Crystal  Space group  System  Method  Remark  Result
rhombohedral NiMoF6  R-3  -  LDA  doubtful: it relaxed to a cell whose proportions differ from the given one's by over 8%  magnetic moment per atom 0.00 μB per atom
MgYPdRh  F-43m  on the lattice of MgYPdAu  PBEsol  -  average Fermi velocity 4.656 10⁵ m/s